When the gas-phase complex formed between Ti(CH3)Cl3 and HN(CH3)2 before protolysis releases HCl and leaves Ti(N(CH3)2)(CH3)Cl2 (spin-zero state) is calculated with ωB97X-D3(BJ), the Ti-Cl distance (bond that the reaction breaks) is 2.29 Å, the Ti-Cl Mayer bond order (bond that the reaction breaks) is 0.97, the H-N distance (bond that the reaction breaks) is 1.02 Å, the H-N Mayer bond order (bond that the reaction breaks) is 0.93, the Ti-N distance (bond that the reaction forms) is 2.22 Å and the Ti-N Mayer bond order (bond that the reaction forms) is 0.48.